{"compound": "PbHgS2", "space_group": "R3m", "method": "LDA", "formation energy per atom [eV atom⁻¹]": -0.26}